First-principles data

When the MgCdHgS3(010) surface [Imm2] (d_slab = 10.3 Å) is calculated with HSE06 hybrid DFT, the conduction band minimum below the vacuum level is 4.05 eV. We ran HSE06 hybrid DFT on the Ti2Co2Pd(100) surface [P4/mbm] (d_slab = 10.1 Å) (remark: doubtful: it includes the strain energy of another functional's geometry) and found that its surface energy per unit area is 2.23 J/m². We ran DFT (PBEsol) on SrPd4In [F-43m] and found that its polycrystalline Poisson's ratio ν (Hill average) is 0.356. When Ta2Ti3Ru7 [P3m1] is calculated with PET-OMat-S (machine-learned potential), the ΔE_f is -0.22 eV per atom. When the (11-20) surface of Eu2H3Br [P-3m1] (7.9 Å film) is calculated with HSE06 hybrid DFT, the conduction band minimum below the vacuum level is 1.17 eV. When BiN9 [P-1] is calculated with r²SCAN+D3(BJ), the lattice constant a is 6.440 Å, the lattice constant b is 6.782 Å and the length of lattice vector c is 6.832 Å. We ran r²SCAN+SOC on the Sr2CuSi(11-20) surface [R3m] (d_slab = 8.3 Å) and found that its E_vac − E_F is 2.76 eV. We ran r²SCAN+rVV10 on an Au_{Al} center in Ti3AlC2 [P63/mmc] (substituted fraction x = 1/8) and found that its density of states N(E) averaged over approximately E_F ± 0.4 eV is 0.332 states/eV per atom. We ran DFT-LDA on a Te_{i}⁰ center in La2PTe [R3m] (28-atom cell, μ_i = μ_i(pure element)) (remark: doubtful: it includes the strain energy of another functional's geometry) and found that its E_form is 0.15 eV. When WCo5 [Pm] is calculated with DFT (PBEsol) (remark: doubtful: it relaxed to a cell whose proportions differ from the given one's by over 8%), the mean atomic volume is 11.1 Å³/atom. We ran r2SCAN meta-GGA on Ru2Co2NiSi10 [C2/m] and found that its density of states N(E) averaged over approximately E_F ± 0.4 eV is 0.263 states/eV per atom. When the CrNi4(110) surface [I4/m] (d_slab = 11.7 Å) is calculated with DFT (PBEsol), the density of states N(E) averaged over approximately E_F ± 0.2 eV is 1.470 states/eV per atom. When La2GeMoO8 [I-4] is calculated with HSE06 hybrid DFT, the calculated widest gap in the density of states around E_F is 3.919 eV and the calculated ε(lowest unoccupied) − ε(highest occupied) is 3.919 eV. When Cd4ZnS4Se [Imm2] is calculated with HSE06 hybrid DFT, the ΔE_f is -0.80 eV per atom. We ran r2SCAN meta-GGA on a Co_{Ca} center in CaV2O5 [P21/m] (substituted fraction x = 1/4) and found that its calculated widest gap in the density of states around E_F is 0.662 eV and its calculated ε(lowest unoccupied) − ε(highest occupied) is 0.662 eV. When a V_{Eu}⁰ center in EuMn2As2 [P-3m1] (30 atoms per supercell) is calculated with DFT (PBEsol), the density of states N(E) averaged over approximately E_F ± 0.4 eV is 1.600 states/eV per atom, the spin polarisation of the electronic states near the Fermi level is 9.63 %, the total spin moment per cell is 7.316 Bohr magnetons and the largest single-site spin moment (m_max) is 6.671 Bohr magnetons. When the La3Ir(100) surface [Pnma] (d_slab = 11.0 Å) is calculated with r2SCAN meta-GGA, the nearest-neighbor distance averaged over all atoms is 2.813 Å, the film thickness measured between the outermost atomic centers is 10.10 Å and the minimum distance between any two atoms is 2.607 Å. When a Ti_{Pt} center in L10 NiPt (substituted fraction x = 1/16) is calculated with r2SCAN meta-GGA, the substitutional energy is -1.76 eV. When a (110) film of TaPt (approximately 9 Å in thickness, {11-22}-oriented in the parent hexagonal frame, palladium in place of the outermost platinum) is calculated with r2SCAN meta-GGA, the E_vac − E_F is 4.32 eV. When a V_{Li}⁰ center in LiCuAl2Se4 [I-42m] (32 atoms per supercell) is calculated with HSE06 hybrid DFT, the calculated widest gap in the density of states around E_F is 2.065 eV, the calculated ε(lowest unoccupied) − ε(highest occupied) is 0.000 eV and the largest single-site spin moment (m_max) is 0.145 Bohr magnetons. We ran rev-vdW-DF2 on Hf3S2SeTe3 [Cm] (remark: doubtful: it includes the strain energy of another functional's geometry) and found that its ΔE_f is -1.24 eV per atom. When a neutral Ag vacancy (site 3 of 3) in Ba2Ag4SnGe3 [P-4m2] (40-atom cell) is calculated with r2SCAN meta-GGA, the average outward displacement of the defect's nearest neighbors is -0.155 Å and the maximum host-atom displacement Δr_max is 0.501 Å. When a (10-10) film of Cu5Al (approximately 8 Å in thickness, {11-20}-oriented in the parent hexagonal frame, cobalt in place of the outermost copper) is calculated with SOGGA, the density of states N(E) averaged over approximately E_F ± 0.2 eV is 0.915 states/eV per atom, the spin polarisation of the electronic states near the Fermi level is -62.08 % and the largest single-site spin moment (m_max) is 1.573 Bohr magnetons. We ran DFT-LDA on In2Ga2SSe3 [Pm] and found that its calculated minimum direct band gap is 0.576 eV.